First-principles data

compound  system  method  remark  result
aqueous Si-O scission with the H3PO4/H3O⁺ pair as the etchant (Si(OSiH3)(OH)2-OSiH3 cluster for SiO2)  3 further explicit waters, etchant at 1 mol/L, its parts already together, associative path  ωB97M-V/C-PCM//B3LYP-D4  this method missed its lab check; the change with temperature is unreliable  log10 of the Eyring rate per bond in s⁻¹ (80 °C, 1 mol/L of preassociated etchant) 0.8; log10 of the Eyring rate per bond in s⁻¹ (160 °C, 1 mol/L of preassociated etchant) 0.9
Si-N bond-breaking step in wet etching of SiCN (modeled by the Si(OH)3-N(CH3)2 cluster) by liquid water  3 further explicit waters, in pure water, associative path  ωB97M-V/C-PCM//B3LYP-D4  this method missed its lab check; the change with temperature is unreliable; ωB97M-V's Si-N barriers are far below those from measured etch rates  log10 of the Eyring rate per bond in s⁻¹ (80 °C, in pure water) 4.6; log10 of the Eyring rate per bond in s⁻¹ (160 °C, in pure water) 4.3
the aqueous cleavage of the Si-Si bond of SiH2(OH)-SiF3 (a cluster model of silicon) by HF2⁻  3 further explicit waters, etchant at 1 mol/L, associative path  PBE0-D3(BJ)/SMD//B3LYP-D4  this method missed its lab check; the change with temperature is unreliable  log10 of the Eyring rate per bond in s⁻¹ (80 °C, 1 mol/L of etchant) 6.3
the aqueous oxidation of the Si-Sn bond of Si(OH)3-SnH3 (a cluster model of SiGeSn) by HO2⁻  3 further explicit waters, etchant at 1 mol/L, multistep oxidation  ωB97M-V/C-PCM//B3LYP-D4  this method missed its lab check; the change with temperature is unreliable  log10 of the Eyring rate per bond in s⁻¹ (80 °C, 1 mol/L of etchant) 7.3
the aqueous cleavage of the Si-Ge bond of Si(GeH3)(OH)2-GeH3 (a cluster model of SiGe) by OH⁻ with N(CH3)4⁺  3 further explicit waters, etchant at 1 mol/L, its parts already together, associative path  ωB97M-V/C-PCM//B3LYP-D4  this method missed its lab check; the change with temperature is unreliable; ωB97M-V's barriers for Ge and SiGe are far above those from measured etch rates  log10 of the Eyring rate per bond in s⁻¹ (80 °C, 1 mol/L of preassociated etchant) 4.7
Ge–Ge bond cleavage by water in the Ge cluster model GeH(GeH3)F-GeH3 in the aqueous phase  3 further explicit waters, in pure water, associative path  LC-ωPBE-D3(BJ)/SMD//B3LYP-D4  this method missed its lab check; the change with temperature is unreliable; ωB97M-V's barriers for Ge and SiGe are far above those from measured etch rates  log10 of the Eyring rate per bond in s⁻¹ (80 °C, in pure water) -10.9; log10 of the Eyring rate per bond in s⁻¹ (160 °C, in pure water) -8.0
the aqueous cleavage of the Si-O bond of SiF3-OSi(CH3)3 (a cluster model of a silylated oxide or low-k film) by HF with H3O⁺  3 further explicit waters, etchant at 1 mol/L, its parts already together, associative path  r2SCAN-D4/SMD//B3LYP-D4  this method missed its lab check; the change with temperature is unreliable  log10 of the Eyring rate per bond in s⁻¹ (80 °C, 1 mol/L of preassociated etchant) 3.1
water attack on the SiN_x model cluster Si(OH)3-NH2 in the aqueous phase with rupture of the Si–N bond  2 further explicit waters, in pure water, associative path  LC-ωPBE-D3(BJ)/SMD//B3LYP-D4  this method missed its lab check; the change with temperature is unreliable; ωB97M-V's Si-N barriers are far below those from measured etch rates  log10 of the Eyring rate per bond in s⁻¹ (80 °C, in pure water) 3.3; log10 of the Eyring rate per bond in s⁻¹ (160 °C, in pure water) 3.3